DFT results

[TASK] interstitial-type O defect near the boundary of non-crystalline HfO2 on non-crystalline InGa3Zn2O8, a-InGa3Zn2O8, 0.3 Å from interface 1, bonding 1 O + 2 Zn (charge +1) / 2 Hf + 2 Zn (charge -2) (remark: one site in one model; a metastable level in HSE06; includes a wider rearrangement of the stack; the same calculation in HSE06 missed its lab check): E(0/-1) − EV, with EV of amorphous InGa3Zn2O8 = 1.67 eV